First-principles data

TiSn7O16 (titanium tin oxide) [Immm] was studied in HSE06 hybrid DFT, where its theoretical fundamental gap including spin–orbit effects equals 3.48 eV, its density equals 6.65 g/cm³ and its decomposition energy ΔEd (compound minus competing phases) equals 17 meV per atom.